First-principles data

Within DFT-PBE, C1 Si6 Sn1 (R3m) (remark: without LO-TO splitting) is found to have a highest phonon wavenumber at q = 0 (without LO–TO splitting) of 544 cm^-1.
Li1 Pt2 Zn1 (P4/mmm) was studied in DFT-r2SCAN, where its density of states within about 0.2 eV of the Fermi energy equals 0.231 states/eV per atom and its Fermi velocity averaged over the Fermi surface equals 8.575 10⁵ m/s.